DFT results

According to r2SCAN meta-GGA, an O atom (bonded to 1 In, 1 Ga and 1 Zn; 3.65 Å from the defect) at an O vacancy (charge 0; the missing O was bonded to 2 In and 2 Zn; nearest metals In at 2.1 Å, In at 2.1 Å, Zn at 2.5 Å, Zn at 2.6 Å and Ga at 3.7 Å) in amorphous InGaZnO4 with a low mass density of 5.24 g cm⁻³ (remark: such values missed their lab check; a learned potential made the glass; includes a lasting rearrangement of the glass) has a quadrupole coupling C_Q of ¹⁷O of 4.96 MHz and a field-gradient asymmetry η of 0.78.